formula & space group & case & functional & remark & low-frequency dielectric constant & measured \\
\hline
CuP2 & P2_1/c, #14 & uniaxial [010] strain of +2.4%, laterally clamped & PBEsol & doubtful & 17.8 & - \\
rock-salt LiCl & Fm-3m, #225 & - & PBE+D3(BJ) & - & 11.0 & static permittivity = 11.95 \\
GaAlO3 & R32, #155 & (0001) plane strained biaxially by +1.5%, remaining dimensions unchanged & PBEsol & - & 13.9 & - \\
ordered Si0.5Ge0.5O2 & Cmmm, #65 & -0.75% (001) biaxial strain & PBEsol & - & 11.8 & - \\
Mg2PCl & P3m1 & - & PBE & - & 14.3 & - \\
calcite LuBO3 & R-3c & - & PBEsol & - & 12.7 & - \\
CH & P-3m1, #164 & shear strain of +3% between the [11-20] and [1-100] directions & PBE+D3(BJ) & - & 3.5 & - \\
wurtzite AlP & P63mc & - & LDA & - & 10.6 & AlP (zincblende, F-43m): static permittivity = 9.8 \\